Cs3AgF4 (Immm, #71) by r2SCAN -> me* 0.65 m_e
Ba2MnCrP4O14 (P1, #1) by r2SCAN (remark: doubtful) -> me* 2.63 m_e
MgCd4O5 (I-4, #82) by r2SCAN -> me* 0.14 m_e
CsZnCd3PAs2 (Fmmm) by r2SCAN -> me* 0.22 m_e
Sn2S3Se (P-1, #2) by rVV10 (remark: doubtful: differences from other cells or methods may come from unequal k-meshes, smearings or other settings) -> me* 0.37 m_e
Cd4HgSeTe4 (I-4, #82) by PBEsol (remark: doubtful: the gap is so narrow that the bands may be inverted) -> me* 0.03 m_e
Sb2S3 (P-1, #2), 2D sheet, 1 monolayer by LDA -> me* 0.58 m_e
SrCa5HfO8 (Immm, #71) by PBEsol -> me* 0.68 m_e
ZnPSeS2 (C2/m) by rVV10 -> me* 0.20 m_e
K4I3Cl (Pm-3m) by PBEsol -> me* 0.35 m_e
Sr2SnI6 (C2/m, #12), 2D sheet, 1 monolayer by rVV10 -> me* 0.50 m_e
SrBeSbH (P3m1, #156) by r2SCAN+D3(BJ)-ATM -> me* 0.48 m_e
InSiTe3, 2D sheet by HSEsol -> me* 0.33 m_e
Tl2O2ClBr (Pmm2, #25) by r2SCAN+D3(BJ) -> me* 0.24 m_e
Hf2ZrS4Se2 (Cm, #8), 2D sheet, 1 monolayer by MGGAC (remark: doubtful) -> me* 0.47 m_e
Ga2GeS (I-42d, #122) by PBEsol -> me* 0.05 m_e